Computed values

Q: What does HSE12s give for Zn2Sc (P6/mmm, No. 191)?
A: The lowest optical-branch frequency at the BZ center (negative for an imaginary mode) is 113.5 cm-1.